First-principles data

formula; space group; method; remark; formation enthalpy [eV per atom]
AgSeO4; P-1; HSE06; doubtful: it relaxed to a cell whose proportions differ from the given one's by over 8%; -0.34